DFT-LDA run on tetragonal (P42/nmc) ZrO2 with Sc on 6.25% of the cation sites and Nb on 6.25% of the cation sites, stress-free, one quasi-random Zr28Sc2Nb2O64 cell (remark: not checked against measurements) finished: mean high-frequency relative permittivity = 5.65
r2SCAN meta-GGA run on O at the Σ17(410)[001] STGB in fcc Cu, solute concentration at the boundary of 1 atom/0.79 nm² (remark: not checked against measurements) finished: free surface segregation energy of an interstitial solute relative to bulk Cu, solute left in place on cleaving (< 0 when bound) = -2.22 eV